Computed values

| formula | space group | case | method | remark | WF [eV] |
|---|---|---|---|---|---|
| monoclinic FePtSi₂(001) slab | P2₁ | 14.1 Å film | WC | doubtful | 4.89 |
| tetragonal LaRu₂P₂(101) slab | I4/mmm | 7.5 Å film | PBEsol | - | 4.72 |